First-principles data

compound & symmetry & functional & VB1–VB2 splitting [eV] \\
\hline
C14H16O4S & P-1 & r²SCAN+rVV10 & 0.26 \\